{"compound": "clean monoclinic ZrO2(001) substrate after MoO2Cl2 adsorption", "system": "coverage 0.93 × 10¹⁴ cm⁻², molecular state", "method": "r2SCAN+rVV10", "remark": "not checked against measurements; partly dissociated, with a bond stretched by over 18%; the surface is metastable, as it has a lower form; at best metastable, as a reacted form is lower in r2SCAN+rVV10; a bond of the surface opens", "E_ads (negative for stable adsorption) [eV]": -3.52}
{"compound": "InMe3 adsorbed on α-cristobalite SiO2(101) with 4.9 Cl per nm²", "system": "coverage 0.61 × 10¹⁴ cm⁻², molecular state", "method": "r2SCAN+rVV10", "remark": "not checked against measurements", "E_ads (negative for stable adsorption) [eV]": -0.46}
{"compound": "MoO2Cl2 adsorbed on Cu(100) with 0.5 ML Cl in fourfold hollow sites, c(2×2)", "system": "coverage 0.99 × 10¹⁴ cm⁻², molecular state", "method": "r2SCAN+rVV10", "remark": "not checked against measurements", "E_ads (negative for stable adsorption) [eV]": -0.43}
{"compound": "atomic N adsorbed on fluorinated hexagonal La2O3(0001), with 15.0 F per nm²", "system": "adsorbate density 0.83 nm^-2", "method": "rev-vdW-DF2//r2SCAN+rVV10", "remark": "not checked against measurements; one of several forms of this termination; the surface is metastable, as it has a lower form; a bond of the surface opens", "E_ads (negative for stable adsorption) [eV]": -2.29, "binding energy relative to ½ N2 (negative = more stable than ½ N2) [eV]": 2.87}